{"formula": "the gas-phase protolysis Ta(CH3O)2Cl3 + CH3OH → Ta(CH3O)3Cl2 + HCl", "xc": "PW6B95-D3(BJ)//ωB97X-D3(BJ)", "remark": "the same calculation in ωB97M-V missed its lab check on transition metals' reaction enthalpies", "ΔH of reaction at 298 K [kJ/mol]": -4.1}
{"formula": "amorphous In-Ga oxide (In:Ga = 2:1)", "case": "Ga atom (bonded to 4 O; 3.32 Å from the defect) at interstitial H (charge -1; as a hydroxyl; nearest metals In at 2.4 Å, In at 2.5 Å, In at 2.5 Å, In at 2.9 Å and Ga at 3.2 Å)", "xc": "r2SCAN", "remark": "such values missed their lab check; a learned potential made the glass; it may ionize in a larger cell; metals trap two of the electrons, and in HSE06 such forms are almost never as stable as charge +1; includes a lasting rearrangement of the glass", "nuclear quadrupole coupling constant C_Q of ⁷¹Ga [MHz]": 20.6, "electric-field-gradient (EFG) asymmetry η": 0.74}
{"formula": "ionizing electron–SnF₄(AsH₃) collision producing SnF₄ + AsH₃⁺ + 2e in the gas phase", "xc": "CCSD(T)//ωB97X-D3(BJ)", "remark": "not checked against measurements", "thermochemical threshold at 0 K [eV]": 10.07}
{"formula": "IrSi", "sg": "Pnma", "case": "Pd on Si's site, rich limits set by the pure elements or spontaneous vacancies, ignoring other compounds", "xc": "optB86b-vdW on r2SCAN geometries", "remark": "not checked against measurements", "Pd impurity formation energy in the Ir-rich limit, referenced to bulk Pd [eV]": 1.57, "Pd impurity formation energy in the Si-rich limit, referenced to bulk Pd [eV]": 2.87}
{"formula": "In₂O₃(111) (bixbyite, clean surface)", "case": "surface O atom (bonded to H and 3 In; 0.1 Å above the adsorbate-free surface's top heavy atom) beside reacted HBr (split into Br (on In) and H (on O)), adsorbate coverage of 0.56 per nm²", "xc": "HSE06 ΔSCF on r2SCAN+rVV10 geometries", "remark": "its lab check passed, but had no case like this; other products may be lower", "O 1s BE (vs. E_vac of the adsorbate-free surface, one-point calibration to experiment) [eV]": 536.98, "O 1s relative binding energy (substrate line set to zero) [eV]": 2.08}
{"formula": "ScF₃(100) at its fivefold site", "case": "ligand transfer F* + HBr → Br* + HF, which hands Br to a top Sc atom (originally bonded to 5 F), 1.62 nm^2 surface supercell", "xc": "RPBE//r2SCAN+rVV10", "remark": "r2SCAN+rVV10 missed its lab check on barriers; a higher saddle may lie on the way; a lower path may exist; the saddle covers only a later part of the step; the saddle may be that of another motion", "energy barrier from the start of the reaction path [eV]": 0.70, "TS energy relative to separated reactants [eV]": 0.38}
{"formula": "ZnTe", "sg": "F-43m", "case": "P on Te's site next to a vacancy of Te, in its lowest form at each charge", "xc": "r2SCAN", "remark": "not checked against measurements", "V_rel (q = +1, E_F = VBM) [Å^3]": 5.1, "relaxation volume for q = +1, E_F at the CBM [Å^3]": 21.3, "lowest (most negative or least positive) strain derivative of the formation energy among defect orientations, (001) biaxial tension, charge state +1, Fermi level at the valence band maximum [meV/%]": -24, "(dE_f/dε_∥)_max over orientations, (001) biaxial strain, tension positive, q = +1, E_F = E_VBM [meV/%]": -10, "strain derivative of the defect formation energy for uniaxial stress along [110] (tensile strain positive), charge state +1, E_F at the VBM, minimum over defect orientations [meV/%]": -18, "max. dE_f/dε over orientations (uniaxial stress ∥ [110], tensile ε > 0, q = +1, E_F = E_VBM) [meV/%]": -5}
{"formula": "a bilayer of MoSSe (Se-Mo-S from the bottom) on MoSSe (S-Mo-Se from the bottom) sliding from AbA BcB to AbA CaC stacking", "case": "at +2% biaxial strain, sites lettered from the bottom, anions in capitals", "xc": "optB86b-vdW", "remark": "not checked against measurements; sensitive to the choice of valence shells", "shear-type domain boundary energy (Frenkel-Kontorova) [eV/nm]": 0.860, "tensile-type domain boundary energy (Frenkel-Kontorova) [eV/nm]": 1.387, "width of a tensile domain wall in the Frenkel–Kontorova model [nm]": 5.96}
{"formula": "monoclinic gallium sesquioxide", "case": "iron-zinc pair (Fe_Ga–Zn_Ga), charge -1, spin 5/2, on the Ga site with 4 O at a mean 1.84 Å and the Ga site with 6 O at a mean 2.00 Å, about C1 symmetry, nucleus: Zn with 4 O at 1.92 to 1.96 Å, part of the defect, 3.27 Å from the atom with the most spin", "xc": "HSE06", "⁶⁷Zn quadrupolar coupling constant C_Q [MHz]": 8.53, "EFG asymmetry (V_xx − V_yy)/V_zz": 0.47, "Voronoi spin population of the atom [electrons]": 0.008, "atomic s spin population ρ_s (PAW sphere) [electrons]": 0.001, "p-orbital spin population in the atom's PAW sphere [electrons]": 0.003, "integrated d spin density inside the atomic PAW sphere [electrons]": 0.004}
{"formula": "wurtzite AlN", "sg": "P63mc", "case": "B on Al's site next to a vacancy of Al, charge -1, spin 1, about C1 symmetry, nucleus: Al with 4 N at 1.87 to 1.93 Å, 4.55 Å from the atom with the most spin", "xc": "DD-PBE0 on HSE06 geometries", "remark": "the isotropic part lacks core polarization", "²⁷Al Fermi contact coupling A_iso [MHz]": -13.5, "²⁷Al anisotropic hyperfine constant b (A∥ = a + 2b) [MHz]": 0.44}
{"formula": "monoclinic HfO2(001) on amorphous SiO2", "case": "Si atom (bonded to 4 O at 1.61 to 1.65 Å; 2.6 Å from the defect's centre; 1.2 Å into the amorphous SiO2 from the interface) at an O vacancy (charge +2; 0.6 Å into the amorphous SiO2 from the interface) in a stack", "xc": "HSE06", "remark": "one small model of the interface", "Si IAO charge (ground state) [e]": 1.76}
{"formula": "amorphous Ta3N5", "case": "reaction Ta-N + HBr → Ta-Br + H-N of one molecule with one Ta-N bond, at one 2 Å bond picked for a low transition state, with the attacked Ta bonded to 5 N, and the leaving N to 3 Ta at angles of 113° and 137° to the bond", "xc": "r2SCAN+rVV10", "remark": "this method missed its lab check on reaction energies; a learned potential made the glass; other bonds change too; the search is unsure in glasses with a metal; the molecule splits at another bond first; the attacked bond doesn't fully break", "overall reaction energy from the free gas molecule and guest-free glass to the product (negative if downhill) [eV]": 0.35}
{"formula": "monoclinic zirconium(IV) oxide", "sg": "P2₁/c", "case": "tantalum-oxygen pair (Ta_Zr–Oᵢ), charge 0, spin 1/2, about C1 symmetry, nucleus: Zr with 8 O at 2.05 to 2.39 Å, 2.19 Å from the atom with the most spin", "xc": "HSE06", "remark": "this charge is never the stable one; the isotropic part is numerically unsure by about 3 MHz; the isotropic part lacks core polarization", "⁹¹Zr principal hyperfine coupling constant of smallest magnitude [MHz]": 11.5, "A(⁹¹Zr) principal value (middle in magnitude) [MHz]": 12.5, "zirconium-91 principal hyperfine coupling (largest in magnitude) [MHz]": 13.5}
{"formula": "ruthenium monoaluminide (RuAl)", "sg": "Pm-3m", "case": "vacancy-mediated gold diffusion, initial configuration Au on Al site plus V(Al), ground-state pair has Au shifted to the Ru site", "xc": "PBEsol on r2SCAN geometries", "remark": "not checked against measurements; a structure wasn't relaxed in its final electronic state; the lowest pair isn't fully relaxed; a lower, disordered structure isn't counted; an upper bound; activation energies built on it missed their lab check", "barrier to long-range 3D migration [eV]": 3.57, "energy of the highest solute–vacancy exchange transition state above the lowest-energy solute–vacancy pair [eV]": 1.25}
{"formula": "gas-phase ligand exchange Co(Me-amd)2 + BH3 → CoH(Me-amd) + BH2N(C(CH3)(NCH3))(CH3)", "case": "Me-amd: N,N'-dimethylacetamidinate", "xc": "PW6B95-D3(BJ)//ωB97X-D3(BJ)", "remark": "not checked against measurements", "ΔH of reaction at 298 K [kJ/mol]": -15.2}
{"formula": "GaAs(110) slab, initially bare, with Br surface coverage of 4.4 atoms per square nanometre", "case": "reaction HBr(g) → Br(surface) + 1/2 H2(g), 1.35 nm^2 surface supercell", "xc": "r2SCAN+rVV10", "remark": "this method missed its lab check on metals; a rebuilt layer, which a real surface needn't reach", "mean energy of reaction for building up this coverage from zero [eV]": -1.16}